Calculations on cubic LiMnFeGe (space group F-43m, no. 216) with GGA-PBE yield an atomic volume of 11.8 A^3/atom.
With GGA-PBE, we obtain for tetragonal ThTi2Si2C (space group P4/mmm, no. 123) an atomic volume of 16.5 A^3/atom.
Calculations on tetragonal MgNi4P2 (space group P42/mnm, no. 136) with r²SCAN yield an atomic volume of 12.0 A^3/atom.
Calculations on hexagonal TmAuIn (space group P-62m, no. 189) with GGA-PBE yield an atomic volume of 22.6 A^3/atom.